## gas-phase dissociation Cu(acac)(PMe3) → Cu(PMe3) + acac, acac: acetylacetonato
ωB97M-V//ωB97X-D3(BJ) results
remark: not checked against measurements
bond dissociation energy at 0 K: 4.36 eV

## α-Al2O3, Zr-F pair (Zr_Al–F_O), q = -2
DFT-r2SCAN results
Bader charge of Al (one atom 1.9 Å from the defect's centre): 2.04 e
Bader charge of Al (one atom 2.2 Å from the defect's centre): 2.30 e
Bader charge of O (one atom 2.3 Å from the defect's centre): -1.59 e
Bader charge of O (one atom 2.5 Å from the defect's centre): -1.63 e
Bader charge of Al (one atom 2.5 Å from the defect's centre): 1.92 e
Bader charge of O (one atom 2.6 Å from the defect's centre): -1.62 e

## clean CoSi2(111) surface with Si–Co–Si trilayer termination, Mo atom (bonded to 5 Cl, and to Si and Co of the surface) of intact adsorbed MoCl5, θ = 0.91 nm⁻²
r²SCAN ΔSCF on r²SCAN+rVV10 geometries results
remark: its lab check passed, but had no case like this; its calibration, in a metal, may not carry over; at best metastable, as a reacted form is lower; about the mean of a spin-split line; less sure for a transition metal in a compound
core-level Mo 3d5/2 binding energy (from the Fermi level, calibrated to one measured line): 228.40 eV

## reaction Rh(C2H4)2(acac)* → Rh(C2H4)2* + acac* on Rh(111) precovered with 11.4 Al per nm², 1.57 nm² cell, acac: acetylacetonate
r²SCAN+rVV10//rev-vdW-DF2 results
remark: the same calculation in rev-vdW-DF2 missed its lab check on clean surfaces' barriers; the layer has a lower arrangement that the search missed; the surface itself rearranges; the search may have missed a lower arrangement of the layer; the slab's lower magnetic state isn't used
energy of the transition state relative to the gas-phase reactant: -4.62 eV

## unpassivated GaAs(110) surface, etch step (*AsH)(*Br)2GaBr → the surface without it + GaBr3(g) (GaBr3 leaving; once the site has reacted with 3 HBr), 1.35 nm² surface cell
r²SCAN+rVV10 results
remark: not checked against measurements; no saddle was found
activation barrier: 1.46 eV

## MoHCp(CO)3 adsorbed on Mo(110) precovered with 11.4 O per nm², surface cell area 1.75 nm²
r²SCAN+rVV10//rev-vdW-DF2 results
remark: the same calculation in rev-vdW-DF2 missed its lab check on clean surfaces; a bond is so stretched that an adsorbate may be little more than its pieces; it may split as it lands; the layer has a lower arrangement that the search missed
adsorption energy (negative if bound): -3.38 eV

## SiMe4 adsorbed on bare β-Si3N4(0001), coverage 0.67 per nm², reacted: split into SiC4H9 (on Si) and 3 × H (on N), 3 C-H bonds opened
rev-vdW-DF2//r²SCAN+rVV10 results
remark: not checked against measurements; the surface is metastable, as it has a lower form; other products may be lower
reactive adsorption energy from the gas (negative if exothermic): -7.15 eV

## sinoite (Si2N2O), P-F pair (P_Si–F_O), charge -1, spin 1/2, about C1 symmetry, nucleus: Si with 1 O at 1.64 Å and 3 N at 1.66 to 1.76 Å, 3.42 Å from the atom with the most spin, mean of 2 alike
DFT-HSE06 results
remark: this charge is never the stable one; the isotropic part lacks core polarization
principal ²⁹Si hyperfine value (smallest in size): -26.9 MHz
principal ²⁹Si hyperfine value (middle in size): -27.2 MHz
principal ²⁹Si hyperfine value (largest in size): -35.6 MHz